ZnBe$_2$Te$_3$ in Cc, No. 9 by r2SCAN+rVV10 -> cell volume per atom 24.2 A^3/atom
Hf$_4$NbC$_4$ in I4/m, No. 87 by r2SCAN -> mass per unit volume 11.64 g/cc, formation energy ΔE$_{cp}$ relative to the most competing phases 70 meV per atom, energy of cohesion 7.83 eV/atom, DOS at E$_F$ 0.46 per eV per atom
Na$_4$WO$_5$ in P2$_1$/c, No. 14 by HSE06 -> calculated smallest direct band-gap energy E$_g$,dir 5.16 eV, calculated SOC-corrected band gap 5.06 eV
Ag4Se in P-6 by r2SCAN+rVV10 -> mass per unit volume 8.57 g/cc, formation energy ΔE$_{cp}$ relative to the most competing phases 166 meV per atom, energy of cohesion 2.98 eV/atom, DOS at E$_F$ 0.31 per eV per atom
CaFe2O4 in R-3m by r2SCAN -> magnetic moment per atom 0.00 μB per atom
Cr$_2$N in P-31m, No. 162 by PBEsol+DMFT at 600 K -> smaller of the magnetic-ion shares of the valence and conduction band edge states in DMFT, taken as 0 when no gap exists or a wide band sets it 0.00 %
Ba3YInSb4 (barium yttrium indium antimonide) in P21/c, no. 14 by r2SCAN -> mass per unit volume 5.00 g/cc, formation energy ΔE$_{cp}$ relative to the most competing phases 90 meV per atom, energy of cohesion 3.63 eV/atom
Pa$_2$CrSi$_2$ in Cmmm, No. 65 by r2SCAN -> magnetic moment per atom 0.00 μB per atom
(102) AsTeCl surface in Pnma, No. 62 by r2SCAN+rVV10 -> surface energy per unit area 0.30 J/m²
LiTi$_2$Co$_2$Rh$_4$Sn$_3$ in P-3m1, No. 164 by r2SCAN -> modulus of rigidity 76 GPa, Young's modulus 199 GPa
BaPt5In2 in Cmc21 by r2SCAN -> magnetic moment per atom 0.00 μB per atom
BaCdPF in R-3m by r2SCAN -> calculated E$_{gap}$ 1.51 eV